* low-density amorphous InGaZnO4 (5.24 g/cm³), Ga atom (bonded to 3 O and 1 H; to 4 O without the defect; 1.78 Å from the defect) at an O vacancy holding one H (charge +1; as H on metal; the missing O was bonded to 2 Ga and 2 Zn; nearest metals Ga at 1.8 Å, Ga at 1.9 Å, Zn at 2.6 Å, Zn at 3.3 Å and Zn at 3.6 Å): r2SCAN (remark: not checked against measurements; a learned potential made the glass; without the cell's charged background, about 0.2 eV higher per unit of positive charge; with the core hole its sign may differ) initial-state Ga 1s binding-energy shift (relative to its element's mean in the defect-free film) 0.72 eV, initial-state Ga 1s binding-energy shift (relative to the same atom without the defect) 0.58 eV